| crystal | space group | method | remark | result |
|---|---|---|---|---|
| NaBaP | No. 189 | r2SCAN+rVV10 and r2SCAN | signs depend on the cell's orientation | piezoelectric strain constant d11 0.8 pC/N |
| B₈O | No. 8 | r2SCAN | signs depend on the cell's orientation | piezoelectric strain constant d11 0.0 pC/N; piezoelectric strain constant d12 0.0 pC/N; piezoelectric strain constant d13 0.0 pC/N; piezoelectric strain constant d15 0.0 pC/N; piezoelectric strain constant d24 1.3 pC/N; piezoelectric strain constant d26 -0.2 pC/N |